Simulation summary

HSE run on Ag2AuGaF6 [C2/m], neutral F vacancy (2-fold site), 30-atom cell finished: calculated maximum gap around the Fermi energy = 1.255 eV, calculated energy separation between the highest filled and lowest empty states = 0.000 eV
GGA-PBEsol run on MnFe3Al4 [P4/mmm], Cr substituting for Fe (site 2 of 2), 1 in 12 finished: average DOS within approximately ±0.4 eV of the Fermi level = 0.989 states/eV per atom, spin polarisation in the vicinity of the Fermi level = -50.87 %, net spin magnetic moment per cell = 17.27 Bohr magnetons, largest atomic spin magnetic moment = 2.356 Bohr magnetons
r²SCAN run on Sc₂MnS₄ [C2/m, monoclinic], As_S center (4-fold site), 1 out of 16 finished: net spin magnetic moment per cell = 0.994 Bohr magnetons, largest atomic spin magnetic moment = 4.408 Bohr magnetons
HSE run on MgBeZn₂Te₄ [P3m1, trigonal], Be_Zn⁰ center (site 1 of 2), supercell size: 32 atoms, reference: pure elements (remark: doubtful: it includes the strain energy of another functional's geometry) finished: formation energy = 0.38 eV
r2SCAN+rVV10 run on CsH₆AsC₂Se₂ [C2/c, monoclinic], V_Cs⁰ center, supercell size: 48 atoms finished: net spin magnetic moment per cell = 0.998 Bohr magnetons, largest atomic spin magnetic moment = 0.101 Bohr magnetons
rVV10 run on SnZnTe₂ [P6₃mc, hexagonal], 2D form, number of layers: 2 finished: hole effective mass mh* harmonically averaged over directions = 0.644 m_0
r²SCAN run on scheelite calcium tungstate, Sn_Ca center, doped with 12.5% tin finished: calculated maximum gap around the Fermi energy = 3.147 eV, calculated energy separation between the highest filled and lowest empty states = 3.147 eV
HSE run on ordered Si₃.₅Ge₂.₅C [C2, monoclinic], Ga_Si center (site 4 of 4), 1 out of 21 finished: energy of substitution = 0.63 eV
r²SCAN run on La₂Zr₂O₅Te₂ [I4/mmm, tetragonal], (101) surface, 4.1 Å thick finished: electron affinity (EA) = 3.23 eV
v2-sregTM run on PdP₂S₆ [C2, monoclinic], 2D form, number of layers: 2 finished: electron affinity (EA) = 5.43 eV
BEEF-vdW run on ordered In₀.₈Al₀.₂As [I4̄, tetragonal], (100) surface, 14.2 Å thick finished: electron affinity (EA) = 3.93 eV
GGA-PBEsol run on Cs₂IrCl₄Br₂ [I4/mmm, tetragonal], (100) surface, 7.4 Å thick finished: E_surf = 0.12 J/m^2
r2SCAN+D3(BJ) run on Al6PAs5 [C222], neutral As vacancy (site 3 of 3), 48-atom cell finished: net spin magnetic moment per cell = 1 Bohr magnetons, largest atomic spin magnetic moment = 0.069 Bohr magnetons
LDA run on ordered In₀.₁₂₅Ga₀.₆₂₅Al₀.₂₅As [R3m, rhombohedral], Pb_Al center (site 1 of 2), 1 out of 6 (remark: doubtful: it includes the strain energy of another functional's geometry) finished: energy of substitution = 1.90 eV
DD-r2SCANH run on BaSrAgSbO₆ [I4̄, tetragonal] finished: calculated energy gap = 2.10 eV
PET-MAD-S 1.6 (machine-learned potential) run on CaZnHf2N4 [Cmcm], Sc substituting for Ca, 1 in 4 finished: energy of substitution = -0.19 eV